Computed values

OsSbS (P21/c, #14); r2SCAN; average partial charge on osmium by Bader partitioning 0.05 e; average partial charge on antimony by Bader partitioning 0.56 e; average partial charge on sulfur by Bader partitioning -0.61 e
Sc2AgZn6 (P6/mmm, #191); r2SCAN; average partial charge on scandium by Bader partitioning 1.48 e; average partial charge on silver by Bader partitioning -0.12 e; average partial charge on zinc by Bader partitioning -0.47 e
RaYAgSe3 (Cmcm, #63); r²SCAN+rVV10; average partial charge on silver by Bader partitioning 0.13 e; average partial charge on radium by Bader partitioning 1.50 e; average partial charge on yttrium by Bader partitioning 1.97 e; average partial charge on selenium by Bader partitioning -1.20 e
NiHf2N2 (I4/mmm); r2SCAN; average partial charge on nickel by Bader partitioning -0.44 e; average partial charge on hafnium by Bader partitioning 2.04 e; average partial charge on nitrogen by Bader partitioning -1.81 e
RhPt9Cu2 (P4/mmm, #123); r2SCAN; average partial charge on rhodium by Bader partitioning 0.33 e; average partial charge on platinum by Bader partitioning -0.15 e; average partial charge on copper by Bader partitioning 0.49 e
C4H9NO2S (P-1, #2); r²SCAN+rVV10; average partial charge on carbon by Bader partitioning 0.50 e; average partial charge on hydrogen by Bader partitioning 0.20 e; average partial charge on oxygen by Bader partitioning -1.28 e; average partial charge on nitrogen by Bader partitioning -1.18 e; average partial charge on sulfur by Bader partitioning -0.06 e
Sr2Ga2Sn3 (Cmcm, #63); r2SCAN; average partial charge on strontium by Bader partitioning 1.37 e; average partial charge on gallium by Bader partitioning -0.24 e; average partial charge on tin by Bader partitioning -0.75 e
Lu15ScO24 (C2); r2SCAN; average partial charge on lutetium by Bader partitioning 2.18 e; average partial charge on scandium by Bader partitioning 2.10 e; average partial charge on oxygen by Bader partitioning -1.45 e
ScPdGe (P-6m2, #187); r2SCAN; average partial charge on scandium by Bader partitioning 1.61 e; average partial charge on palladium by Bader partitioning -1.01 e; average partial charge on germanium by Bader partitioning -0.60 e
Mg4Ag5Al (P4/mmm); r2SCAN; average partial charge on magnesium by Bader partitioning 1.56 e; average partial charge on silver by Bader partitioning -1.46 e; average partial charge on aluminum by Bader partitioning 1.10 e
4H-AlN; r2SCAN; average partial charge on aluminum by Bader partitioning 2.48 e; average partial charge on nitrogen by Bader partitioning -2.48 e
inverse spinel NiIn2S4 (Imma, #74); r2SCAN; average partial charge on nickel by Bader partitioning 0.91 e; average partial charge on indium by Bader partitioning 1.40 e; average partial charge on sulfur by Bader partitioning -0.93 e
Sc8RuCu2 (C2/m, #12); r2SCAN; average partial charge on scandium by Bader partitioning 1.23 e; average partial charge on ruthenium by Bader partitioning -3.98 e; average partial charge on copper by Bader partitioning -2.93 e
Ca2Ag3 (Cmce); r2SCAN; average partial charge on calcium by Bader partitioning 1.36 e; average partial charge on silver by Bader partitioning -0.91 e
SrCr3Ti4O12 (Im-3, #204); r²SCAN+U; average partial charge on strontium by Bader partitioning 1.59 e; average partial charge on chromium by Bader partitioning 1.49 e; average partial charge on titanium by Bader partitioning 2.39 e; average partial charge on oxygen by Bader partitioning -1.30 e
Zr3Sn (Cmcm, #63); r2SCAN; average partial charge on zirconium by Bader partitioning 0.54 e; average partial charge on tin by Bader partitioning -1.63 e
Ag3Ga3Al2 (C2/m, #12); r2SCAN; average partial charge on silver by Bader partitioning -0.80 e; average partial charge on gallium by Bader partitioning -0.02 e; average partial charge on aluminum by Bader partitioning 1.24 e
Ni2AuZn3 (P4/mmm, #123); r2SCAN; average partial charge on nickel by Bader partitioning -0.25 e; average partial charge on gold by Bader partitioning -0.45 e; average partial charge on zinc by Bader partitioning 0.32 e
Ac4Ti4O11 (Pm, #6); r²SCAN+U; average partial charge on actinium by Bader partitioning 2.14 e; average partial charge on titanium by Bader partitioning 1.79 e; average partial charge on oxygen by Bader partitioning -1.43 e
La2Ni4Si3P (P4mm, #99); r2SCAN; average partial charge on lanthanum by Bader partitioning 1.53 e; average partial charge on nickel by Bader partitioning -0.38 e; average partial charge on silicon by Bader partitioning -0.20 e; average partial charge on phosphorus by Bader partitioning -0.95 e
C8H18BBr2NO2 (P-1, #2); r²SCAN+rVV10; average partial charge on carbon by Bader partitioning 0.27 e; average partial charge on hydrogen by Bader partitioning 0.05 e; average partial charge on boron by Bader partitioning 1.87 e; average partial charge on oxygen by Bader partitioning -1.20 e; average partial charge on nitrogen by Bader partitioning -1.30 e; average partial charge on bromine by Bader partitioning -0.59 e
SrScO(AsO4) (C2/c, #15); r2SCAN; average partial charge on strontium by Bader partitioning 1.66 e; average partial charge on scandium by Bader partitioning 2.13 e; average partial charge on arsenic by Bader partitioning 2.82 e; average partial charge on oxygen by Bader partitioning -1.32 e
YMoRu (Imma, #74); r2SCAN; average partial charge on yttrium by Bader partitioning 1.56 e; average partial charge on molybdenum by Bader partitioning -0.24 e; average partial charge on ruthenium by Bader partitioning -1.32 e
YScMg6 (P4/mmm, #123); r2SCAN; average partial charge on yttrium by Bader partitioning 0.95 e; average partial charge on scandium by Bader partitioning 0.86 e; average partial charge on magnesium by Bader partitioning -0.30 e
nickelbischofite (NiCl2·6H2O); r²SCAN+U+rVV10; average partial charge on nickel by Bader partitioning 1.34 e; average partial charge on oxygen by Bader partitioning -1.24 e; average partial charge on hydrogen by Bader partitioning 0.63 e; average partial charge on chlorine by Bader partitioning -0.71 e
C9H9Br3N2O3 (P-1); r²SCAN+rVV10; average partial charge on carbon by Bader partitioning 0.54 e; average partial charge on hydrogen by Bader partitioning 0.15 e; average partial charge on oxygen by Bader partitioning -1.21 e; average partial charge on nitrogen by Bader partitioning -1.32 e; average partial charge on bromine by Bader partitioning 0.01 e
Ba2AlSn2 (C2/m, #12); r2SCAN; average partial charge on barium by Bader partitioning 1.22 e; average partial charge on aluminum by Bader partitioning 0.74 e; average partial charge on tin by Bader partitioning -1.59 e
Zr4RhBi2 (I4/mcm, #140); r2SCAN; average partial charge on zirconium by Bader partitioning 1.16 e; average partial charge on rhodium by Bader partitioning -2.02 e; average partial charge on bismuth by Bader partitioning -1.32 e
CaRu2SiP (I4mm, #107); r2SCAN; average partial charge on calcium by Bader partitioning 1.41 e; average partial charge on ruthenium by Bader partitioning -0.63 e; average partial charge on silicon by Bader partitioning 0.48 e; average partial charge on phosphorus by Bader partitioning -0.63 e
YAgPo2 (P-421m, #113); r²SCAN+rVV10; average partial charge on yttrium by Bader partitioning 1.79 e; average partial charge on silver by Bader partitioning 0.02 e; average partial charge on polonium by Bader partitioning -0.90 e
TlCaZrF7 (Cmcm, #63); r2SCAN; average partial charge on thallium by Bader partitioning 0.92 e; average partial charge on calcium by Bader partitioning 1.70 e; average partial charge on zirconium by Bader partitioning 2.89 e; average partial charge on fluorine by Bader partitioning -0.79 e
La3Pt4In7 (C2/m, #12); r2SCAN; average partial charge on lanthanum by Bader partitioning 1.56 e; average partial charge on platinum by Bader partitioning -1.50 e; average partial charge on indium by Bader partitioning 0.19 e